Simulation summary

At the r2SCAN meta-GGA level, a Ga self-interstitial (Ga<sub>i</sub>) in wurtzite gallium mononitride in P6<sub>3</sub>mc (defect charge of +3) shows a Bader charge of Ga (one atom 0.0 Å from the defect's centre) of 1.54 e, a Bader charge of N (mean over 3 atoms 1.9 Å from the defect's centre) of -1.64 e, a Bader charge of Ga (mean over 3 atoms 2.4 Å from the defect's centre) of 1.57 e, a Bader charge of N (mean over 3 atoms 2.5 Å from the defect's centre) of -1.60 e, a Bader charge of Ga (mean over 3 atoms 2.6 Å from the defect's centre) of 1.59 e and a Bader charge of N (mean over 3 atoms 3.8 Å from the defect's centre) of -1.60 e.

According to r2SCAN on r2SCAN+rVV10 geometries, a Ga atom (in C4H10Ga; bonded to 2 C, and to O of the surface) of reacted GaEt3 (split into C4H10Ga (on O) and C2H5 (on Si)) on dried a-SiO<sub>2</sub> with strained, exposed Si atoms and 1.4 free OH groups per nm² (adsorbed at an areal density of 0.69/nm²) (remark: one small patch, and a learned potential made the glass; the surface is metastable, as it has a lower form; other products may be lower) has a Bader charge of Ga (ground state) of 1.41 e, a Bader charge of Ga (with the core hole, counting its charge) of 1.69 e and an adsorbate's gain of Bader electrons with the core hole (which overstates the charge transfer) of 0.19.

According to r2SCAN meta-GGA, a C–Ga defect pair (C<sub>O</sub>–Ga<sub>i</sub>) in monoclinic gallium sesquioxide (charge state +3, Ga site with 4 O neighbours at 1.84–1.87 Å and O site with 3 Ga neighbours at 1.84–1.94 Å) has a Bader charge of Ga (one atom 3.9 Å from the defect's centre) of 1.92 e and a Bader charge of O (one atom 4.4 Å from the defect's centre) of -1.30 e.

According to r2SCAN meta-GGA, B at the As position (BAs) in zincblende gallium monoarsenide in F-43m (defect charge of -2) has a Bader charge of Ga (mean over 4 atoms 2.1 Å from the defect's centre) of 0.60 e and a Bader charge of As (mean over 12 atoms 3.9 Å from the defect's centre) of -0.68 e.

According to r2SCAN on r2SCAN+rVV10 geometries, a Ga atom (in C2H5Ga; bonded to C, and to 2 Ni of the surface) of reacted GaEt3 (split into C2H5Ga (on Ni) and 2 × C2H5 (on Si)) on clean (010)-oriented NiSi surface (Pnma convention, b shorter than a and c) (adsorbed at an areal density of 0.89/nm²) (remark: the thin slab distorts; the surface is metastable, as it has a lower form; other products may be lower) has a Bader charge of Ga (ground state) of 0.69 e, a Bader charge of Ga (with the core hole, counting its charge) of 0.56 e and an adsorbate's gain of Bader electrons with the core hole (which overstates the charge transfer) of 1.10.

At the r2SCAN meta-GGA level, an extra Ga atom in organosilicate glass (SiCOH) with CH<sub>2</sub> as a quarter of its bridges (defect charge +1, energetically preferred site of each cell, arithmetic mean over cells) (remark: the glass is a bond-switching model) shows a Bader charge of Ga of 0.84 e and a net spin moment of 0 μB.

At the r2SCAN meta-GGA level, P at the O position (PO) in indium gallium zinc oxide in P2/m (Ga and Zn ordered in rows, charge +1, on the O site with 2 Ga at 1.90 Å and 2 Zn at 1.99 to 2.34 Å, atom: Ga with 4 O at 1.87 to 2.31 Å and 1 P at 2.28 Å, 2.3 Å from the defect) shows a Bader charge of Ga (ground state) of 1.67 e and a change in the Bader charge of Ga (from the perfect crystal) of -0.26 e.

According to r2SCAN on r2SCAN+rVV10 geometries, a Ga atom (in ClGa; bonded to Cl, and to 3 Ru of the surface) of reacted GaCl3 (split into ClGa (on Ru) and 2 × Cl (on Ru)) on O-precovered Ru(0001) (0.25 ML, hcp sites, 2×2) (adsorbed at an areal density of 0.99/nm²) (remark: other products may be lower) has a Bader charge of Ga (ground state) of 0.82 e, a Bader charge of Ga (with the core hole, counting its charge) of 0.78 e and an adsorbate's gain of Bader electrons with the core hole (which overstates the charge transfer) of 1.01.

At the r2SCAN meta-GGA level, a P self-interstitial (P<sub>i</sub>) in 3C-gallium monophosphide (charge +1, atom: Ga with 3 P at 2.22 to 2.26 Å, 2.2 Å from the defect) shows a Bader charge of Ga (ground state) of 0.72 e and a change in the Bader charge of Ga (from the perfect crystal) of -0.08 e.

According to r2SCAN meta-GGA, F on O's site next to Ga on Al's site in α-Al2O3 in R-3c (charge -1, atom: Ga with 5 O at 2.02 to 2.49 Å and 1 F at 2.31 Å, part of the defect) has a Bader charge of Ga (ground state) of 0.82 e.

At the r2SCAN on r2SCAN+rVV10 geometries level, a Ga atom (in C2H6Ga; bonded to 2 C, and to 3 Ir of the surface) of the adsorbed product of the step GaMe3 → GaMe2* + Me* on uncovered (111) face of iridium (adsorbed at an areal density of 0.98/nm²) (remark: the product may have lower forms) shows a Bader charge of Ga (ground state) of 1.03 e, a Bader charge of Ga (with the core hole, counting its charge) of 1.11 e and an adsorbate's gain of Bader electrons with the core hole (which overstates the charge transfer) of 0.86.

According to r2SCAN meta-GGA, an extra Ga atom in hydrogenated amorphous silicon carbonitride (SiCN:H) with 21% H (charge 0, mean over cells) (remark: the glass is a bond-switching model; charge or spin leaves the guest in some cells) has a Bader charge of Ga (at the transition state of migration) of 0.68 e, a net spin moment (at the transition state of migration) of 1 μB, a distance from Ga to its nearest atom (at the transition state of migration) of 1.99 Å and a strain energy of the glass (at the transition state of migration) of 1.84 eV.

According to r2SCAN meta-GGA, a Ga–H defect pair (Ga<sub>Ge</sub>–H<sub>i</sub>) in diamond-cubic germanium (at the measured lattice, charge 0, atom: Ga with 1 H at 1.72 Å and 3 Ge at 2.40 Å, part of the defect) has a Bader charge of Ga (ground state) of 0.44 e.

According to r2SCAN+rVV10, one Ga atom on free-standing monolayer 1T-PtS2 with one S vacancy in the upper face (where it lands from above) has a Bader charge of Ga of 0.53 e, a Hirshfeld moment of Ga of 0.04 μB, a net spin moment of 1 μB and a shortest Ga-Pt distance of 2.79 Å.

At the r2SCAN meta-GGA level, interstitially incorporated Ga in amorphous Si<sub>3</sub>N<sub>4</sub> (defect charge 0, energetically preferred site of each cell, arithmetic mean over cells) (remark: a learned potential made the glass; the guest binds to a flaw of the glass in some cells; charge or spin leaves the guest in some cells) shows a Bader charge of Ga of 0.98 e and a net spin moment of 1 μB.